With optB88-vdW on rev-vdW-DF2 geometries, we obtain for an ordered monolayer of the amine C8H19N (R-NH2 → RNH2*, R = octyl) on clean rutile SnO2(110) slab (remark: not checked against measurements; sensitive to the slab's thickness; a small difference, which magnifies errors) a reaction energy per added molecule (on going from 2.33 to 3.11 per nm², negative if favourable) of -2.1 eV.